[PBEsol on HSE06 geometries] zinc-blende GaAs in F-43m, Sn on Ga's site next to a vacancy of Ga, charge -1, spin 1/2, about C1 symmetry, nucleus: As with 3 Ga at 2.45 to 2.46 Å, with the most spin (remark: probably depends on the cell's size; sensitive to the k-mesh; the isotropic part lacks core polarization; in a test radical the isotropic part was over 25% off the all-electron value): ⁷⁵As isotropic hfcc = 270 MHz, axial hyperfine interaction parameter b for ⁷⁵As (where A∥ = a + 2b) = 95.3 MHz